DFT results

When gaseous W(CF3)Cl5 (name: pentachloro(trifluoromethyl)tungsten) is calculated with ωB97M-V//ωB97X-D3(BJ) (remark: not checked against measurements), the ionisation energy (vertical) is 10.53 eV, the adiabatic ionization energy is 9.35 eV and the electron affinity (vertical) is 3.98 eV.

We ran transition-state theory on rev-vdW-DF2//r²SCAN+rVV10 on the reaction O-H* + AlCl3 → O-AlCl2* + HCl (first ligand exchange) on hydroxylated wurtzite ZnO(0001) with 5.6×10¹⁴ cm⁻² bridging OH groups (surface supercell of 1.08 nm²) (remark: r2SCAN+rVV10 missed its lab check on barriers; the polar slab has an unscreened field) and found that its log10(k/s⁻¹) from an intermediate at 100 °C is -13.5, its log10(k/s⁻¹) from an intermediate at 200 °C is -7.7, its log10(k/s⁻¹) from an intermediate at 300 °C is -3.9 and its log10(k/s⁻¹) from an intermediate at 400 °C is -1.2.

When the ligand exchange reaction [Al(H2O)6]³⁺ + CHO2⁻ → [Al(CHO2)(H2O)5]²⁺ + H2O in water (ligand, in any protonation state: formate) is calculated with r²SCAN-D4/SMD//B3LYP-D4 with 12 explicit outer waters (remark: the same calculation in ωB97M-V/SMD missed its lab check; the method's mean absolute error on like measurements is 1.9 log units), the log10 of the stability constant at 25 °C is 1.5.

We ran r²SCAN on H on C's site in 3C-SiC (F-43m) (charge +3) and found that its H displacement from the ideal lattice site is 0.28 angstrom.

When a Si self-interstitial (Si_i) in ScSi (Cmcm, #63) (in an interstitial hole (non-split), lowest formation energy among the sites found) is calculated with r²SCAN, the point-defect relaxation volume from a 96-site supercell calculation is 16.4 Å3 and the Bader charge of the Si interstitial is -1.07 e.

When ZrO2 in the tetragonal P42/nmc structure with Nd replacing 12.5% of the cations, charge-balanced by vacancies on 3.12% of the O sites (relaxed lattice parameters and positions (zero stress), one Zr28Nd4O62 SQS, no configurational averaging) is calculated with r²SCAN (remark: not checked against measurements), the min(apc, bpc, cpc) is 5.158 angstrom, the bpc (apc ≤ bpc ≤ cpc) is 5.161 angstrom and the longest pseudocubic axis is 5.210 angstrom.

When the gas-phase reaction MoO2HF → MoO2 + HF is calculated with r²SCAN-D4//ωB97M-V (remark: not checked against measurements; the saddle lies below the separated products; the program warned about an electronic state; the products need a change of spin), the Δ‡H at 298 K (one step) is 284.5 kJ/mol.

When YSi (Cmcm) (0.2 at.% excess Si) is calculated with RPBE + dilute-defect thermodynamics (remark: the same calculation in r2SCAN missed its lab check on diffusion in compounds), the Ea^eff (Y_i, b axis, 300 °C), formation + migration is 8.93 eV.

We ran ωB97M-V//ωB97X-D3(BJ) on the gas-phase dissociative ionization e⁻ + Me2SO → CH3S(O)CH2⁺ (rearranged) + H + 2 e⁻ (parent molecule: dimethyl sulfoxide) (remark: not checked against measurements) and found that its thermodynamic energy threshold E_thr at 0 K is 11.49 eV.

When a vacancy of O next to interstitial H in alpha-quartz SiO2 (P3221) (charge +1, C1 symmetry, local vibrational mode: the highest of 2 found about its light atoms, mainly a stretch of Si-H) is calculated with r²SCAN (remark: further local modes may be missing), the KE(defect H)/KE(mode) is 0.97, the mode KE fraction on one Si (1.47 Å from defect H) is 0.03 and the angle of the mode eigenvector to the crystallographic c axis at the defect's hydrogen atom is 67 °.

We ran scalar-relativistic r²SCAN on a neutral K atom interacting with a neutral Cd atom in vacuum (lowest-lying state found, unrestricted orbitals) and found that its ⟨S²⟩ value at R = 1.2 Å is 0.76, its ⟨S²⟩ value at R = 1.3 Å is 0.76, its ⟨S²⟩ value at R = 1.4 Å is 0.76, its ⟨S²⟩ value at R = 1.5 Å is 0.76, its ⟨S²⟩ value at R = 1.6 Å is 0.76 and its ⟨S²⟩ value at R = 1.8 Å is 0.76.

We ran detailed balance with unit sticking on rev-vdW-DF2 on I_ad on the Al/Ir-terminated (110) facet of IrAl (remark: this method missed its lab check on binding energies) and found that its log10 of the desorption rate constant in s⁻¹ at 200 °C is -16.8, its log10 of the desorption rate constant in s⁻¹ at 300 °C is -11.4 and its log10 of the desorption rate constant in s⁻¹ at 400 °C is -7.6.

When the gas-phase reaction Rh(EtCp)(cod) → Rh(cod) + EtCp (cod: 1,5-cyclooctadiene) is calculated with a collision-limit estimate on CCSD(T)//PBE0-D3(BJ) (remark: not checked against measurements), the log10 of the upper limit to the high-pressure-limit rate constant (s⁻¹) at 200 °C is -24.7, the log10 of the upper limit to the high-pressure-limit rate constant (s⁻¹) at 300 °C is -16.7 and the log10 of the upper limit to the high-pressure-limit rate constant (s⁻¹) at 400 °C is -11.0.

We ran LDA on r²SCAN+rVV10 geometries on an M-phase (P21/c) Hf0.5Zr0.5O2 (111) film with 5 layers of metal ions and vacuum on both sides (alternating Hf and Zr planes, 3 H2O adsorbed per 49 Å² cell on each surface) (remark: not checked against measurements) and found that its ΔE vs. bulk m-phase (P21/c) and free H2O at 0 K is -62.8 meV per cation.

When an O atom (bonded to 3 Al at 1.81 to 1.83 Å; 2.4 Å from the defect's centre; 3.9 Å into the amorphous Al2O3 from the interface) at an O vacancy (charge 0; 5.2 Å into the amorphous Al2O3 from the interface) in a stack of a-ZrO2 on a-Al2O3 is calculated with PBEsol ΔSCF on HSE06 geometries (remark: atoms' shifts narrowly missed their lab check; one small model of the interface; includes this model's interface dipole), the O 1s CLS vs. mean BE inside defect-free a-ZrO2 is 0.95 eV, the initial-state (IS) core-level shift ΔEIS of O 1s, with the mean binding energy inside the defect-free amorphous ZrO2 taken as zero is -0.12 eV and the O 1s final-state shift, referenced to the mean peak position in the interior of the pristine amorphous ZrO2 is 1.07 eV.

We ran PBE0-D3(BJ)//ωB97X-D3(BJ) on the gas-phase dissociation GeH(NMe2)2 → Ge(NMe2)2 + H (remark: not checked against measurements) and found that its bond strength (BDE, 0 K) is 1.34 eV.

We ran r²SCAN on amorphous quaternary In-Ga-Zn-O oxide, In:Ga:Zn = 2:1:1 by atom count (remark: a learned potential made the glass) and found that its mean bond length between In and O is 2.180 angstrom, its mean bond length between Ga and O is 1.893 angstrom, its mean bond length between Zn and O is 2.011 angstrom, its mean CN(In) is 5.49, its mean CN(Ga) is 4.33 and its mean CN(Zn) is 4.19.

We ran r²SCAN+rVV10 on NF3 adsorbed on bare monoclinic HfO2(-111) (coverage 0.76 per nm², intact) (remark: at best metastable, as a reacted form is lower in r2SCAN+rVV10) and found that its length of the shortest adsorbate-to-surface N-Hf bond is 2.58 angstrom and its largest change in d(F–N) from the free to the adsorbed molecule is -0.022 angstrom.

When the gas-phase dissociative electron attachment e⁻ + Si(OMe)2(OEt) → Si(OMe)(OEt) + OCH3⁻ is calculated with ωB97M-V//ωB97X-D3(BJ) (remark: not checked against measurements), the thermodynamic energy threshold E_thr at 0 K is 1.15 eV.

We ran PBEsol on r²SCAN geometries on Cu on Mo's site at the top of the slip by 1/2[11-1] on (112) in Mo (Im-3m) (remark: not checked against measurements) and found that its segregation energy at the site closest to the fault plane (negative = bound) is -0.767 eV.

When a Ga atom (bonded to 4 O at 1.81 to 1.89 Å) (the 3rd highest in coupling of 3 such) in amorphous ternary oxide containing indium and gallium in a mole ratio of 1 to 2 (no defects, quench #2) is calculated with r²SCAN (remark: such values missed their lab check; a learned potential made the glass), the ⁷¹Ga quadrupolar coupling constant C_Q is -22.6 MHz and the EFG asymmetry parameter η is 0.56.

We ran scalar-relativistic MP2 on a neutral Na atom interacting with a neutral Zn atom in vacuum (vs. Ecm, classical scattering on the repulsive part of V(r), lowest state found) (remark: not checked against measurements) and found that its transport cross section at 100 eV is 2.79 Å², its transport cross section at 300 eV is 1.64 Å², its transport cross section at 1000 eV is 0.775 Å² and its transport cross section at 3000 eV is 0.354 Å².

When Hf0.75Zr0.25O2 with the monoclinic P21/c crystal structure (relaxed lattice parameters and positions (zero stress), one Hf24Zr8O64 SQS, no configurational averaging) is calculated with HSE06 on r²SCAN+rVV10 geometries (remark: not checked against measurements), the highest occupied level relative to that of the polar Pca2_1 phase, aligned at the anions is 0.03 eV and the CBO with respect to the polar Pca21 phase, aligned at the anions is -0.28 eV.

When a C atom (bonded to 3 H and C; one of 2 alike) of intact adsorbed acetone on Ru(0001), with a quarter layer of O in hcp hollows (2×2) (coverage 0.99 per nm²) is calculated with r²SCAN ΔSCF on r²SCAN+rVV10 geometries, the BE(C 1s) relative to the Fermi edge with single-line experimental calibration is 284.99 eV.

When the gas-phase reaction TaI4 → TaI3 + I is calculated with ωB97M(2)//PBE0-D3(BJ), the reaction enthalpy for bond cleavage at 298 K is 308.3 kJ/mol.

When a Ga atom (bonded to 4 O; 3.93 Å from the defect) at an O vacancy holding one H (charge +1; as H on metal; the missing O was bonded to 1 In and 2 Zn; nearest metals Zn at 1.5 Å, Zn at 1.6 Å, In at 2.5 Å, Ga at 2.9 Å and Zn at 3.4 Å) in a-InGaZnO4 (low density, 5.53 g/cc) is calculated with r²SCAN (remark: such values missed their lab check; a learned potential made the glass), the ⁷¹Ga quadrupolar coupling constant C_Q is -15.1 MHz and the EFG asymmetry parameter η is 0.69.

We ran PBE0-D3(BJ)//ωB97X-D3(BJ) on the IrH(CO)3⁻ + CO channel of dissociative attachment to IrH(CO)4 in the gas phase (remark: not checked against measurements) and found that its thermodynamic energy threshold E_thr at 0 K is -0.17 eV.

We ran transition-state theory on ωB97M-V//r²SCAN+rVV10 on the reaction Ti(NMe2)4 → TiC8H24N4(H)* (in which the surface's O-H bond parts, with what it took from the surface in brackets; Ti(NMe2)4 = tetrakis(dimethylamido)titanium) on OH-terminated amorphous Al2O3 (7.2 OH nm⁻²) (10 Pa gas pressure, 1.11 nm² cell) (remark: r2SCAN+rVV10 missed its lab check on sticking probabilities; no saddle was found; one patch of a glass that a learned potential made; the product can fall back, so it assumes a further step that takes 1 s; the slab has a lower form) and found that its log10 of the site-normalised net rate (s⁻¹) at 150 °C, parallel reactions not considered is 4.2, its log10 of the site-normalised net rate (s⁻¹) at 250 °C, parallel reactions not considered is 1.1, its log10 of the site-normalised net rate (s⁻¹) at 350 °C, parallel reactions not considered is -2.0 and its log10 of the site-normalised net rate (s⁻¹) at 450 °C, parallel reactions not considered is -4.3.

When an In atom (bonded to 6 O at 2.11 to 2.32 Å) in amorphous In-Ga oxide (In:Ga = 3:1) (defect-free, quenched sample 4) is calculated with r²SCAN with semicore states (remark: such values missed their lab check, which had only other elements; a learned potential made the glass), the ¹¹⁵In C_Q is 129 MHz.

We ran r²SCAN molecular dynamics on one impact of a neutral 15 eV Ar atom on rearranged form of amorphous Si3N4 with NH2 and NH (incident along the normal, aimed at a point 0.1 Å from the middle of the widest gap between the top atoms, on a line that passes 1.87 Å from H 2.1 Å below the top and 0.54 Å from N 3.1 Å below the top, slab at 0 K) (remark: not checked against measurements; one trajectory, not a mean; a learned potential made the glass) and found that its θ_out of reflected Ar w.r.t. the surface normal is 45 ° and its angle between the incoming and outgoing velocity vectors of the reflected argon is 135 °.

When the dissociative attachment of a free electron to ZrF3(OH) (gas phase, products ZrF2(OH)⁻ and F) is calculated with r²SCAN-D4//ωB97X-D3(BJ) (remark: not checked against measurements), the thermodynamic energy threshold E_thr at 0 K is 6.10 eV.

When the reaction of NH3 with Zr(OH)3–OZr(OH)3 (model compound for ZrO2) that cleaves the Zr–O linkage in aqueous solution (pathway with the entering group first bound to the metal, at 1 M etchant with 3 more explicit waters) is calculated with ωB97M-V/SMD//B3LYP-D4 (remark: this method missed its lab check; includes the metal's uptake of water; the metal may hold too few waters; forms with a further bridge, which can be much lower, were left out), the G_rel of the reactant complex (RC) at 25 °C, with the infinitely separated reactants set to zero is -58.1 kJ/mol, the relative Gibbs energy of TS1 (Zr-N formation, 25 °C, separated reactants taken as zero) is -44.0 kJ/mol, the G_rel of the intermediate after coordination of a new non-water ligand to the metal and before bond cleavage (25 °C, reference: separated reactants) is -94.2 kJ/mol, the free energy of the second transition state (Zr–O bond breaking) relative to the isolated reactants at 25 °C is -28.2 kJ/mol and the relative Gibbs energy of the post-reaction complex (25 °C, separated reactants as zero) is -44.0 kJ/mol.